Relaxed structures from a DFT study of the reaction O-H* + Sn(dmamp)2 → O-Sn(dmamp)* + Hdmamp (first ligand exchange; dmamp = 1-dimethylamino-2-methyl-2-propoxo) on hydroxylated rutile SnO2(110), with 4.7 terminal OH and 4.7 bridging OH per nm²

They can include metastable forms and reference structures, such as a clean host or a free molecule. Learned potentials proposed many of the starting structures, and made any amorphous part.

A slab (C6H37NO109Sn49), relaxed in r2SCAN+rVV10 with the first 90 atoms held:
202
Lattice="11.7086 0 0 4.0184 10.9974 0 0 0 35" pbc="T T F"
H 0.828 0.143 6.003
H 3.453 1.976 6.006
H 6.062 3.806 6
H 8.692 5.643 6.003
H 11.317 7.475 6.007
H 13.927 9.304 6.001
O 2.922 1.295 6.444
O 5.537 3.125 6.444
O 8.164 4.962 6.444
O 10.786 6.794 6.445
O 13.402 8.622 6.445
O 4.319 10.459 6.444
H 6.565 1.755 6.693
H 9.187 3.588 6.692
H 11.807 5.422 6.694
H 2.718 7.256 6.695
H 5.341 9.089 6.694
H 7.963 10.921 6.693
O 7.095 1.01 7.107
O 9.716 2.843 7.107
O 12.337 4.676 7.109
O 3.249 6.51 7.108
O 5.871 8.343 7.108
O 8.492 10.176 7.108
O 9.669 0.12 8.24
O 12.29 1.953 8.241
O 3.202 3.786 8.242
O 5.824 5.619 8.24
O 8.445 7.452 8.241
O 11.066 9.284 8.242
Sn 2.659 1.777 8.392
Sn 5.279 3.61 8.392
Sn 7.901 5.443 8.391
Sn 10.522 7.275 8.392
Sn 13.143 9.109 8.392
Sn 4.056 10.942 8.392
Sn 8.5 1.793 8.464
Sn 11.122 3.626 8.466
Sn 2.034 5.459 8.466
Sn 4.655 7.292 8.465
Sn 7.277 9.125 8.466
Sn 9.898 10.958 8.466
O 4.719 1.633 8.638
O 7.339 3.466 8.635
O 9.961 5.299 8.638
O 12.582 7.132 8.639
O 3.494 8.965 8.635
O 6.116 10.798 8.637
O 7.262 0.776 9.745
O 9.883 2.609 9.745
O 12.504 4.442 9.746
O 3.417 6.274 9.745
O 6.038 8.107 9.745
O 8.659 9.94 9.746
O 11.658 0.071 10.449
O 2.571 1.904 10.45
O 5.192 3.738 10.449
O 7.813 5.571 10.449
O 10.434 7.403 10.45
O 13.055 9.236 10.45
Sn 1.314 0.911 11.747
O 5.114 1.058 11.712
Sn 3.936 2.744 11.747
O 7.735 2.891 11.712
Sn 6.556 4.577 11.747
O 10.356 4.724 11.713
Sn 9.178 6.41 11.747
O 12.977 6.557 11.713
Sn 11.799 8.243 11.747
O 3.89 8.39 11.713
Sn 14.42 10.076 11.748
O 6.511 10.223 11.714
Sn 7.173 0.905 11.802
Sn 9.794 2.737 11.802
Sn 12.415 4.57 11.802
Sn 3.328 6.403 11.802
Sn 5.949 8.236 11.802
Sn 8.57 10.069 11.802
O 9.226 0.759 11.857
O 11.847 2.592 11.857
O 2.76 4.425 11.857
O 5.381 6.258 11.858
O 8.002 8.091 11.858
O 10.623 9.924 11.857
O 2.657 1.782 13.054
O 5.278 3.615 13.054
O 7.899 5.448 13.054
O 10.52 7.281 13.055
O 13.141 9.114 13.055
O 4.054 10.947 13.054
O 7.118 0.967 13.846
O 9.746 2.806 13.844
O 12.368 4.639 13.847
O 3.283 6.468 13.846
O 5.908 8.304 13.849
O 8.527 10.135 13.853
Sn 11.699 0.015 15.098
O 9.645 0.165 15.05
Sn 2.608 1.847 15.107
Sn 8.463 1.844 15.143
O 12.263 1.995 15.052
Sn 5.227 3.683 15.1
Sn 11.088 3.676 15.15
O 3.172 3.827 15.058
Sn 7.852 5.514 15.098
O 5.797 5.664 15.056
Sn 4.625 7.347 15.149
Sn 10.474 7.347 15.099
O 8.419 7.493 15.054
Sn 13.097 9.184 15.102
O 11.041 9.328 15.065
Sn 5.839 0.009 15.17
O 4.664 1.698 15.189
O 7.285 3.53 15.18
O 9.911 5.36 15.183
Sn 13.71 5.512 15.152
O 12.534 7.197 15.184
O 3.447 9.027 15.175
Sn 7.25 9.177 15.16
O 6.066 10.86 15.19
O 7.207 0.864 16.441
O 9.824 2.69 16.444
O 12.447 4.524 16.45
O 3.364 6.363 16.449
O 5.972 8.212 16.457
O 8.584 10.028 16.477
O 11.635 0.11 17.155
O 2.517 1.941 17.173
O 5.137 3.798 17.156
O 7.772 5.623 17.152
O 10.403 7.449 17.151
O 13.055 9.285 17.16
O 5.058 1.112 18.267
O 7.677 2.949 18.26
O 10.304 4.782 18.302
O 12.94 6.613 18.281
O 3.863 8.451 18.326
Sn 3.903 2.772 18.439
Sn 6.521 4.615 18.425
Sn 9.148 6.452 18.432
Sn 11.782 8.287 18.418
Sn 1.255 0.953 18.46
Sn 7.121 0.97 18.494
Sn 9.735 2.803 18.497
Sn 12.372 4.636 18.504
Sn 3.288 6.465 18.501
Sn 5.918 8.297 18.509
Sn 14.404 10.133 18.459
O 6.478 10.277 18.467
O 9.19 0.798 18.634
O 11.797 2.647 18.646
O 2.741 4.459 18.644
O 5.359 6.284 18.644
O 7.977 8.106 18.609
O 10.641 9.961 18.569
Sn 8.556 10.117 18.563
O 2.591 1.846 19.785
O 5.308 3.56 19.801
O 7.918 5.405 19.794
O 10.557 7.253 19.784
O 13.176 9.068 19.809
O 4.041 10.962 19.806
H 5.84 2.807 20.197
H 8.439 4.656 20.203
H 11.091 6.518 20.2
H 13.699 8.323 20.216
H 2.746 1.221 20.549
O 6.854 1.405 20.457
O 9.405 3.218 20.464
O 12.131 5.119 20.464
O 3.053 6.896 20.472
O 8.718 10.358 20.525
O 5.678 8.443 20.551
H 6.261 0.713 20.804
H 8.764 2.57 20.798
H 5.179 7.648 20.807
H 11.546 4.474 20.883
H 2.489 6.222 20.879
H 7.845 10.374 20.958
H 1.173 2.451 21.615
O 2.315 0.1 21.738
Sn 4.507 10.062 21.657
H 11.131 2.622 21.773
H 4.471 1.523 22.203
C 12.061 2.477 22.327
H 3.11 2.645 22.372
C 3.624 1.802 22.834
C 2.713 0.588 23.023
H 12.21 3.324 23.013
N 11.975 1.216 23.058
H 9.896 1.342 23.225
H 8.434 10.266 23.203
C 7.515 10.491 23.748
H 4.017 2.132 23.798
H 6.921 9.576 23.809
C 1.451 0.936 23.868
C 10.761 1.179 23.869
H 10.663 0.201 24.343
H 1.201 0.073 24.495
H 1.672 1.775 24.546
H 10.769 1.953 24.649
H 7.776 10.803 24.763

A slab (C6H37NO109Sn49), relaxed in r2SCAN+rVV10 with the first 90 atoms held:
202
Lattice="11.7086 0 0 4.0184 10.9974 0 0 0 35" pbc="T T F"
H 0.828 0.143 6.003
H 3.453 1.976 6.006
H 6.062 3.806 6
H 8.692 5.643 6.003
H 11.317 7.475 6.007
H 13.927 9.304 6.001
O 2.922 1.295 6.444
O 5.537 3.125 6.444
O 8.164 4.962 6.444
O 10.786 6.794 6.445
O 13.402 8.622 6.445
O 4.319 10.459 6.444
H 6.565 1.755 6.693
H 9.187 3.588 6.692
H 11.807 5.422 6.694
H 2.718 7.256 6.695
H 5.341 9.089 6.694
H 7.963 10.921 6.693
O 7.095 1.01 7.107
O 9.716 2.843 7.107
O 12.337 4.676 7.109
O 3.249 6.51 7.108
O 5.871 8.343 7.108
O 8.492 10.176 7.108
O 9.669 0.12 8.24
O 12.29 1.953 8.241
O 3.202 3.786 8.242
O 5.824 5.619 8.24
O 8.445 7.452 8.241
O 11.066 9.284 8.242
Sn 2.659 1.777 8.392
Sn 5.279 3.61 8.392
Sn 7.901 5.443 8.391
Sn 10.522 7.275 8.392
Sn 13.143 9.109 8.392
Sn 4.056 10.942 8.392
Sn 8.5 1.793 8.464
Sn 11.122 3.626 8.466
Sn 2.034 5.459 8.466
Sn 4.655 7.292 8.465
Sn 7.277 9.125 8.466
Sn 9.898 10.958 8.466
O 4.719 1.633 8.638
O 7.339 3.466 8.635
O 9.961 5.299 8.638
O 12.582 7.132 8.639
O 3.494 8.965 8.635
O 6.116 10.798 8.637
O 7.262 0.776 9.745
O 9.883 2.609 9.745
O 12.504 4.442 9.746
O 3.417 6.274 9.745
O 6.038 8.107 9.745
O 8.659 9.94 9.746
O 11.658 0.071 10.449
O 2.571 1.904 10.45
O 5.192 3.738 10.449
O 7.813 5.571 10.449
O 10.434 7.403 10.45
O 13.055 9.236 10.45
Sn 1.314 0.911 11.747
O 5.114 1.058 11.712
Sn 3.936 2.744 11.747
O 7.735 2.891 11.712
Sn 6.556 4.577 11.747
O 10.356 4.724 11.713
Sn 9.178 6.41 11.747
O 12.977 6.557 11.713
Sn 11.799 8.243 11.747
O 3.89 8.39 11.713
Sn 14.42 10.076 11.748
O 6.511 10.223 11.714
Sn 7.173 0.905 11.802
Sn 9.794 2.737 11.802
Sn 12.415 4.57 11.802
Sn 3.328 6.403 11.802
Sn 5.949 8.236 11.802
Sn 8.57 10.069 11.802
O 9.226 0.759 11.857
O 11.847 2.592 11.857
O 2.76 4.425 11.857
O 5.381 6.258 11.858
O 8.002 8.091 11.858
O 10.623 9.924 11.857
O 2.657 1.782 13.054
O 5.278 3.615 13.054
O 7.899 5.448 13.054
O 10.52 7.281 13.055
O 13.141 9.114 13.055
O 4.054 10.947 13.054
O 7.122 0.97 13.847
O 9.746 2.807 13.843
O 12.373 4.642 13.846
O 3.282 6.467 13.85
O 5.901 8.298 13.849
O 8.527 10.133 13.849
O 12.263 1.995 15.048
Sn 11.699 0.015 15.099
O 9.646 0.164 15.053
Sn 2.606 1.845 15.104
Sn 8.468 1.844 15.146
Sn 5.23 3.681 15.097
Sn 11.091 3.68 15.145
O 3.174 3.824 15.063
Sn 7.854 5.514 15.098
O 5.8 5.662 15.054
Sn 10.475 7.349 15.101
O 8.42 7.496 15.056
Sn 7.244 9.175 15.15
Sn 13.095 9.183 15.107
O 11.039 9.33 15.061
Sn 5.841 0.011 15.163
O 4.665 1.695 15.181
O 7.29 3.528 15.183
O 9.912 5.365 15.179
Sn 13.714 5.513 15.163
O 12.533 7.199 15.189
Sn 4.619 7.34 15.158
O 3.443 9.027 15.19
O 6.065 10.856 15.176
O 7.213 0.855 16.447
O 9.829 2.694 16.443
O 12.442 4.528 16.444
O 3.362 6.364 16.465
O 5.97 8.208 16.454
O 8.582 10.03 16.465
O 5.155 3.783 17.146
O 11.639 0.114 17.156
O 2.525 1.909 17.164
O 7.783 5.628 17.151
O 10.4 7.47 17.159
O 13.028 9.303 17.17
O 5.084 1.119 18.254
O 7.702 2.957 18.294
O 10.324 4.801 18.269
O 12.948 6.632 18.29
Sn 3.9 2.772 18.418
Sn 6.53 4.611 18.42
Sn 9.151 6.46 18.432
Sn 11.78 8.287 18.441
O 3.84 8.434 18.385
Sn 14.405 10.141 18.447
O 6.451 10.252 18.408
Sn 1.266 0.947 18.476
Sn 7.13 0.965 18.498
Sn 9.754 2.815 18.497
Sn 12.373 4.642 18.498
Sn 3.289 6.436 18.544
Sn 5.908 8.277 18.502
Sn 8.523 10.133 18.532
O 9.197 0.824 18.641
O 11.823 2.64 18.641
O 2.722 4.425 18.574
O 5.378 6.276 18.597
O 7.984 8.125 18.638
O 10.597 9.954 18.646
O 2.695 1.736 19.81
O 5.296 3.572 19.78
O 7.925 5.412 19.791
O 10.561 7.236 19.805
O 13.109 9.203 19.778
O 4.045 10.943 19.807
H 3.238 0.985 20.208
H 5.804 2.819 20.196
H 8.452 4.667 20.202
H 11.085 6.483 20.204
O 6.763 1.363 20.46
O 9.47 3.269 20.462
O 12.063 5.033 20.464
O 3.125 6.378 20.529
O 5.681 8.389 20.544
O 8.242 10.622 20.474
H 13.621 8.885 20.575
H 10.298 3.648 20.798
H 12.921 5.321 20.821
H 5.257 7.562 20.825
H 9.076 10.958 20.836
H 7.571 1.683 20.881
H 3.141 7.266 20.935
Sn 4.764 10.156 21.635
H 13.051 10.763 21.625
H 9.508 1.458 21.773
O 14.805 8.84 21.757
C 9.315 0.541 22.332
H 12.695 7.35 22.266
H 12.156 9.031 22.401
C 12.754 8.254 22.877
H 8.478 0.711 23.027
C 14.219 8.658 23.049
N 10.527 0.163 23.053
H 11.189 2.14 23.191
H 3.133 6.595 23.227
C 11.019 1.286 23.847
C 3.25 7.533 23.773
H 4.317 7.762 23.838
H 12.307 8.031 23.848
C 14.372 9.967 23.879
H 11.964 1.016 24.321
H 15.271 9.885 24.499
H 10.302 1.58 24.626
H 13.517 10.081 24.562
H 2.867 7.399 24.788

A slab (C6H37NO109Sn49), relaxed in r2SCAN+rVV10 with the first 90 atoms held:
202
Lattice="11.7086 0 0 4.0184 10.9974 0 0 0 35" pbc="T T F"
H 0.828 0.143 6.003
H 3.453 1.976 6.006
H 6.062 3.806 6
H 8.692 5.643 6.003
H 11.317 7.475 6.007
H 13.927 9.304 6.001
O 2.922 1.295 6.444
O 5.537 3.125 6.444
O 8.164 4.962 6.444
O 10.786 6.794 6.445
O 13.402 8.622 6.445
O 4.319 10.459 6.444
H 6.565 1.755 6.693
H 9.187 3.588 6.692
H 11.807 5.422 6.694
H 2.718 7.256 6.695
H 5.341 9.089 6.694
H 7.963 10.921 6.693
O 7.095 1.01 7.107
O 9.716 2.843 7.107
O 12.337 4.676 7.109
O 3.249 6.51 7.108
O 5.871 8.343 7.108
O 8.492 10.176 7.108
O 9.669 0.12 8.24
O 12.29 1.953 8.241
O 3.202 3.786 8.242
O 5.824 5.619 8.24
O 8.445 7.452 8.241
O 11.066 9.284 8.242
Sn 2.659 1.777 8.392
Sn 5.279 3.61 8.392
Sn 7.901 5.443 8.391
Sn 10.522 7.275 8.392
Sn 13.143 9.109 8.392
Sn 4.056 10.942 8.392
Sn 8.5 1.793 8.464
Sn 11.122 3.626 8.466
Sn 2.034 5.459 8.466
Sn 4.655 7.292 8.465
Sn 7.277 9.125 8.466
Sn 9.898 10.958 8.466
O 4.719 1.633 8.638
O 7.339 3.466 8.635
O 9.961 5.299 8.638
O 12.582 7.132 8.639
O 3.494 8.965 8.635
O 6.116 10.798 8.637
O 7.262 0.776 9.745
O 9.883 2.609 9.745
O 12.504 4.442 9.746
O 3.417 6.274 9.745
O 6.038 8.107 9.745
O 8.659 9.94 9.746
O 11.658 0.071 10.449
O 2.571 1.904 10.45
O 5.192 3.738 10.449
O 7.813 5.571 10.449
O 10.434 7.403 10.45
O 13.055 9.236 10.45
Sn 1.314 0.911 11.747
O 5.114 1.058 11.712
Sn 3.936 2.744 11.747
O 7.735 2.891 11.712
Sn 6.556 4.577 11.747
O 10.356 4.724 11.713
Sn 9.178 6.41 11.747
O 12.977 6.557 11.713
Sn 11.799 8.243 11.747
O 3.89 8.39 11.713
Sn 14.42 10.076 11.748
O 6.511 10.223 11.714
Sn 7.173 0.905 11.802
Sn 9.794 2.737 11.802
Sn 12.415 4.57 11.802
Sn 3.328 6.403 11.802
Sn 5.949 8.236 11.802
Sn 8.57 10.069 11.802
O 9.226 0.759 11.857
O 11.847 2.592 11.857
O 2.76 4.425 11.857
O 5.381 6.258 11.858
O 8.002 8.091 11.858
O 10.623 9.924 11.857
O 2.657 1.782 13.054
O 5.278 3.615 13.054
O 7.899 5.448 13.054
O 10.52 7.281 13.055
O 13.141 9.114 13.055
O 4.054 10.947 13.054
O 9.745 2.804 13.847
O 12.37 4.636 13.843
O 3.287 6.469 13.847
O 5.902 8.296 13.849
O 8.527 10.135 13.85
O 7.124 0.971 13.851
Sn 11.697 0.014 15.097
O 9.643 0.162 15.057
Sn 2.605 1.845 15.1
O 12.261 1.996 15.052
Sn 5.232 3.68 15.097
O 3.177 3.824 15.062
Sn 7.856 5.514 15.098
Sn 13.714 5.511 15.145
O 5.8 5.662 15.058
Sn 10.475 7.352 15.105
O 8.42 7.495 15.059
Sn 7.241 9.174 15.147
Sn 13.094 9.181 15.106
O 11.04 9.331 15.058
Sn 5.844 0.013 15.164
O 4.664 1.694 15.184
Sn 8.467 1.842 15.158
O 7.29 3.53 15.185
Sn 11.086 3.679 15.151
O 9.914 5.367 15.176
O 12.533 7.196 15.188
Sn 4.624 7.342 15.162
O 3.443 9.024 15.184
O 6.065 10.857 15.174
O 12.449 4.538 16.438
O 7.201 0.865 16.461
O 9.822 2.7 16.453
O 3.356 6.359 16.454
O 5.972 8.214 16.463
O 8.588 10.016 16.457
O 11.635 0.104 17.148
O 5.167 3.776 17.149
O 7.793 5.624 17.15
O 2.521 1.912 17.158
O 10.408 7.475 17.169
O 13.025 9.292 17.165
O 10.335 4.811 18.242
O 5.054 1.099 18.251
O 7.697 2.954 18.328
Sn 3.904 2.765 18.405
Sn 6.54 4.614 18.426
Sn 9.154 6.459 18.433
O 12.968 6.63 18.35
O 3.827 8.427 18.366
Sn 14.391 10.143 18.444
O 6.452 10.259 18.399
Sn 1.259 0.949 18.458
Sn 7.126 0.969 18.528
Sn 9.753 2.82 18.515
Sn 12.375 4.639 18.489
Sn 3.302 6.438 18.515
Sn 5.892 8.29 18.526
Sn 11.789 8.291 18.46
Sn 8.528 10.124 18.511
O 9.191 0.83 18.629
O 11.828 2.644 18.621
O 2.723 4.415 18.576
O 5.393 6.28 18.565
O 10.598 9.951 18.64
O 7.975 8.125 18.684
O 2.683 1.752 19.809
O 5.284 3.583 19.79
O 7.938 5.41 19.793
O 10.554 7.242 19.814
O 13.133 9.183 19.778
O 4.022 10.981 19.783
H 3.204 1.02 20.234
H 5.809 2.829 20.204
H 8.478 4.664 20.202
H 11.07 6.488 20.217
O 6.737 1.395 20.462
O 9.54 3.352 20.458
O 12.033 5.009 20.463
O 3.325 6.38 20.53
O 8.356 10.623 20.478
O 5.573 8.437 20.556
H 13.681 8.913 20.6
H 10.377 3.76 20.737
H 6.086 0.742 20.771
H 3.781 5.558 20.756
H 4.907 7.746 20.76
H 12.87 5.281 20.869
H 8.014 9.891 21.004
H 12.986 10.875 21.543
H 9.369 1.586 21.701
O 14.727 8.992 21.745
Sn 4.658 10.27 21.653
H 12.643 7.48 22.228
C 9.214 0.661 22.253
H 12.076 9.153 22.353
C 12.676 8.385 22.84
H 8.363 0.802 22.936
N 10.427 0.313 23
C 14.133 8.81 23.025
H 11.047 2.304 23.122
H 3.071 6.766 23.202
C 10.881 1.456 23.788
C 3.17 7.697 23.76
H 4.234 7.938 23.838
H 12.223 8.157 23.807
C 14.26 10.131 23.846
H 11.82 1.212 24.29
H 10.14 1.748 24.544
H 15.142 10.061 24.492
H 13.385 10.256 24.503
H 2.776 7.555 24.77

A slab (C6H37NO109Sn49), relaxed in r2SCAN+rVV10 with the first 90 atoms held:
202
Lattice="11.7086 0 0 4.0184 10.9974 0 0 0 35" pbc="T T F"
H 0.828 0.143 6.003
H 3.453 1.976 6.006
H 6.062 3.806 6
H 8.692 5.643 6.003
H 11.317 7.475 6.007
H 13.927 9.304 6.001
O 2.922 1.295 6.444
O 5.537 3.125 6.444
O 8.164 4.962 6.444
O 10.786 6.794 6.445
O 13.402 8.622 6.445
O 4.319 10.459 6.444
H 6.565 1.755 6.693
H 9.187 3.588 6.692
H 11.807 5.422 6.694
H 2.718 7.256 6.695
H 5.341 9.089 6.694
H 7.963 10.921 6.693
O 7.095 1.01 7.107
O 9.716 2.843 7.107
O 12.337 4.676 7.109
O 3.249 6.51 7.108
O 5.871 8.343 7.108
O 8.492 10.176 7.108
O 9.669 0.12 8.24
O 12.29 1.953 8.241
O 3.202 3.786 8.242
O 5.824 5.618 8.24
O 8.445 7.452 8.241
O 11.066 9.284 8.242
Sn 2.659 1.777 8.392
Sn 5.279 3.61 8.392
Sn 7.901 5.443 8.391
Sn 10.522 7.275 8.392
Sn 13.143 9.109 8.392
Sn 4.056 10.942 8.392
Sn 8.5 1.793 8.464
Sn 11.122 3.626 8.466
Sn 2.034 5.459 8.466
Sn 4.655 7.292 8.465
Sn 7.277 9.125 8.466
Sn 9.898 10.958 8.466
O 4.719 1.633 8.638
O 7.339 3.466 8.635
O 9.961 5.299 8.638
O 12.582 7.132 8.638
O 3.494 8.965 8.635
O 6.116 10.798 8.637
O 7.262 0.776 9.745
O 9.883 2.609 9.745
O 12.504 4.442 9.746
O 3.417 6.274 9.746
O 6.038 8.107 9.745
O 8.659 9.94 9.746
O 11.658 0.071 10.449
O 2.571 1.904 10.45
O 5.192 3.738 10.449
O 7.813 5.57 10.449
O 10.434 7.403 10.45
O 13.056 9.236 10.45
Sn 1.314 0.911 11.747
O 5.114 1.058 11.712
Sn 3.936 2.744 11.747
O 7.735 2.891 11.712
Sn 6.556 4.577 11.747
O 10.356 4.724 11.713
Sn 9.178 6.41 11.747
O 12.977 6.557 11.713
Sn 11.799 8.243 11.747
O 3.89 8.39 11.713
Sn 14.42 10.076 11.748
O 6.511 10.223 11.714
Sn 7.173 0.904 11.802
Sn 9.794 2.737 11.802
Sn 12.415 4.57 11.802
Sn 3.328 6.403 11.802
Sn 5.949 8.236 11.802
Sn 8.57 10.069 11.802
O 9.226 0.759 11.857
O 11.847 2.592 11.857
O 2.76 4.425 11.858
O 5.381 6.258 11.858
O 8.002 8.091 11.858
O 10.623 9.924 11.857
O 2.657 1.782 13.054
O 5.278 3.615 13.054
O 7.899 5.448 13.054
O 10.52 7.28 13.054
O 13.141 9.114 13.054
O 4.054 10.947 13.054
O 7.119 0.967 13.848
O 9.746 2.807 13.845
O 12.365 4.639 13.847
O 3.281 6.467 13.844
O 5.909 8.303 13.846
O 8.531 10.135 13.852
O 9.643 0.164 15.047
O 12.265 1.996 15.05
Sn 11.698 0.015 15.096
Sn 2.609 1.845 15.107
Sn 8.464 1.843 15.145
Sn 5.228 3.682 15.102
O 3.174 3.826 15.056
Sn 7.852 5.512 15.099
Sn 13.709 5.509 15.149
O 5.797 5.664 15.054
Sn 4.624 7.346 15.141
Sn 10.475 7.347 15.101
O 8.42 7.492 15.054
Sn 13.098 9.184 15.106
O 11.042 9.328 15.065
Sn 5.842 0.009 15.172
O 4.666 1.696 15.186
O 7.285 3.529 15.181
Sn 11.088 3.675 15.156
O 9.911 5.362 15.184
O 12.534 7.197 15.188
O 3.446 9.025 15.169
Sn 7.252 9.177 15.152
O 6.068 10.857 15.183
O 7.206 0.863 16.449
O 9.818 2.69 16.444
O 3.364 6.362 16.441
O 5.975 8.21 16.447
O 12.45 4.529 16.45
O 8.587 10.023 16.476
O 11.636 0.105 17.143
O 2.527 1.931 17.166
O 5.142 3.794 17.161
O 7.769 5.622 17.155
O 10.399 7.458 17.156
O 13.054 9.289 17.168
O 5.056 1.107 18.28
O 7.682 2.949 18.281
O 10.306 4.786 18.282
O 12.942 6.613 18.302
O 3.861 8.442 18.306
Sn 3.899 2.772 18.442
Sn 6.524 4.613 18.433
Sn 9.149 6.448 18.432
Sn 11.784 8.287 18.425
Sn 1.253 0.952 18.457
Sn 7.124 0.97 18.504
Sn 9.741 2.805 18.502
Sn 12.374 4.629 18.509
Sn 3.29 6.463 18.49
Sn 5.912 8.299 18.491
Sn 14.414 10.138 18.467
O 6.482 10.268 18.464
O 9.192 0.8 18.644
O 11.795 2.644 18.605
O 2.747 4.469 18.634
O 5.366 6.289 18.644
O 7.966 8.098 18.63
O 10.635 9.956 18.597
Sn 8.553 10.113 18.558
O 2.566 1.884 19.759
O 5.308 3.561 19.807
O 7.926 5.4 19.803
O 10.558 7.243 19.791
O 13.177 9.069 19.813
O 4.074 10.93 19.788
H 5.836 2.805 20.203
H 8.456 4.652 20.207
H 11.084 6.501 20.203
H 13.698 8.331 20.226
O 6.841 1.393 20.464
O 9.487 3.265 20.466
O 12.117 5.076 20.47
O 3.105 6.901 20.475
O 8.645 10.313 20.539
H 2.595 1.358 20.624
O 5.589 8.417 20.553
H 5.007 7.653 20.736
H 6.256 0.693 20.803
H 8.944 2.582 20.884
H 11.536 4.409 20.865
H 2.574 6.217 20.907
H 7.761 10.535 20.88
O 2.211 0.335 21.722
Sn 4.602 9.994 21.69
H 7.662 8.191 22.122
H 4.622 1.296 22.175
H 3.459 2.609 22.438
C 3.854 1.678 22.848
H 6.458 7.184 22.939
C 2.735 0.655 23.019
H 8.247 10.134 23.02
C 7.165 8.006 23.073
H 1.258 2.171 23.4
N 6.444 9.209 23.503
C 7.353 10.361 23.604
H 4.319 1.901 23.811
H 7.911 7.706 23.823
C 1.633 1.266 23.883
H 0.786 0.59 24.015
H 5.003 8.149 24.595
H 7.666 10.523 24.644
C 5.739 8.938 24.754
H 2.013 1.531 24.872
H 5.218 9.828 25.102
H 6.435 8.613 25.542
